Simulation summary

- Y3ZnGa3Ge2 (P-62m), (10-10) surface, 6.1 Å film: HSE06 DOS within ~0.2 eV of E_F 0.244 states/eV per atom
- Sr4Ag (Fdd2): MS-PBEl DOS within ~0.2 eV of E_F 0.966 states/eV per atom
- LaGaAl3 (I4mm): LDA DOS within ~0.2 eV of E_F 0.483 states/eV per atom
- Ti2Pt2In (P4/mbm), (100) surface, 7.4 Å film: vdW-DF-C09 DOS within ~0.2 eV of E_F 1.005 states/eV per atom
- W2Mo (Cmcm), (001) facet, film 4.5 angstroms in thickness: LDA (remark: doubtful) DOS within ~0.2 eV of E_F 0.891 states/eV per atom
- Nb3Au (P4/mmm), (110) facet, film 9.5 angstroms in thickness: optB88-vdW (remark: doubtful) DOS within ~0.2 eV of E_F 1.042 states/eV per atom
- Y4InSnC2 (P-6m2), (11-20) facet, film 5.4 angstroms in thickness: vdW-DF2 DOS within ~0.2 eV of E_F 0.521 states/eV per atom
- LaPdBi2, (101)-oriented slab, ~8 Å thick, indexed on the ordered crystal's axes: LDA DOS within ~0.2 eV of E_F 0.707 states/eV per atom
- Ni2GaGe2 (Pmmn): HSE06 DOS within ~0.2 eV of E_F 0.226 states/eV per atom
- La3Rh2NiSn3 (P-62m): LDA DOS within ~0.2 eV of E_F 0.600 states/eV per atom
- LaYCu2Si2 (P-3m1): r2SCAN DOS within ~0.2 eV of E_F 0.329 states/eV per atom
- α-ruthenium(III) iodide (R-3), 2D sheet, thickness of 2 layers: TM DOS within ~0.2 eV of E_F 1.082 states/eV per atom
- Ba2MgSn6 (P-3m1), (10-10) facet, film 12.0 angstroms in thickness: MVS (remark: doubtful) DOS within ~0.2 eV of E_F 0.293 states/eV per atom
- Mg4In2N (I41/amd), (110) facet, film 6.2 angstroms in thickness: LDA DOS within ~0.2 eV of E_F 0.424 states/eV per atom
- YSc2Cu (Cmcm): r2SCAN+rVV10 DOS within ~0.2 eV of E_F 0.947 states/eV per atom
- ordered Zr0.2Ti0.8Fe (P4/mmm), (110) facet, film 8.4 angstroms in thickness: HSEsol DOS within ~0.2 eV of E_F 0.571 states/eV per atom
- AgCuSn (F-43m), (110) facet, film 6.4 angstroms in thickness: optB86b-vdW (remark: doubtful) DOS within ~0.2 eV of E_F 0.404 states/eV per atom
- beta-ditantalum nitride, (11-20) facet, film 7.9 angstroms in thickness: r2SCAN DOS within ~0.2 eV of E_F 0.523 states/eV per atom
- NbRhNi2 (Pmmn), (100) facet, film 8.5 angstroms in thickness: SOGGA DOS within ~0.2 eV of E_F 0.904 states/eV per atom
- LaNiCuSi2 (P4/nmm), (100) facet, film 8.2 angstroms in thickness: HSE06 DOS within ~0.2 eV of E_F 0.445 states/eV per atom
- Pt2AgZn2 (P4/mbm), (100) facet, film 3.7 angstroms in thickness: PBEsol DOS within ~0.2 eV of E_F 0.373 states/eV per atom
- Mn5Ge, (100) film, about 7 Å thick, with Fe for the outermost Mn: PBEsol (remark: doubtful) DOS within ~0.2 eV of E_F 0.982 states/eV per atom, spin polarization P close to the Fermi level 7.00 %, maximum atom-resolved spin moment 3.317 μB
- HfTi3As2P2 (P3m1): r2SCAN+rVV10+SOC DOS within ~0.2 eV of E_F 0.336 states/eV per atom
- V4Mo, (0001) film, about 9 Å thick ({111} on the underlying cubic axes): r2SCAN DOS within ~0.2 eV of E_F 1.481 states/eV per atom
- Ru4Ni (Immm), (001) facet, film 19.6 angstroms in thickness: HSE06 DOS within ~0.2 eV of E_F 0.616 states/eV per atom
- Sc4Rh3Cu (P4/mmm), (110) facet, film 11.2 angstroms in thickness: BEEF-vdW DOS within ~0.2 eV of E_F 0.731 states/eV per atom
- V2Al3 (P4/m): r2SCAN+rVV10 DOS within ~0.2 eV of E_F 0.630 states/eV per atom
- NaOsOCl4 (C2/m): rev-vdW-DF2 DOS within ~0.2 eV of E_F 0.679 states/eV per atom
- K2NaZnF6 (Fm-3m): r2SCAN DOS within ~0.2 eV of E_F 0.843 states/eV per atom
- ZrNb2Mo (P4/mmm): HSE03 DOS within ~0.2 eV of E_F 1.014 states/eV per atom, mean magnitude of the group velocity on the Fermi surface 4.739 10⁵ m/s
- Au3Ag7 (C2/m), (100) facet, film 7.9 angstroms in thickness: r2SCAN DOS within ~0.2 eV of E_F 0.285 states/eV per atom
- CoPd3Ni3 (R3m), (11-20) facet, film 3.9 angstroms in thickness: r2SCAN DOS within ~0.2 eV of E_F 0.875 states/eV per atom, spin polarization P close to the Fermi level -60.15 %, maximum atom-resolved spin moment 2.192 μB